First-principles data

With HSE06, we obtain for a neutral In vacancy (site 6 of 6) in In6GaAs5Sb2 in Cm (42-atom cell, from the pure elements) (remark: doubtful: it includes the strain energy of another functional's geometry) a defect formation energy of 1.9 eV.
Calculations on the TiAu₂Cu (110) surface in P4/mmm, no. 123 (t_film = 4.2 Å) with LDA+SOC yield a N(E) within ~0.2 eV of E_F of 0.849 states/eV per atom and a largest absolute orbital contribution to an atom's magnetic moment of 0.028 Bohr magnetons.
Calculations on neutral Ga on the In site (next to 9 In and 2 Sn) in In₆GaSn₂ in C2/m, no. 12 (27-atom supercell, referenced to the pure elements) with PBEsol yield a defect formation energy of 0.2 eV.
Calculations on Cr-site Re in chromium gallium carbide MAX phase in P6₃/mmc, no. 194 (1/16 substitution) with r2SCAN (remark: doubtful: the cells may be in different spin or electronic states, so their differences needn't come from the stated change) yield a substitution energy E_sub of -1.1 eV.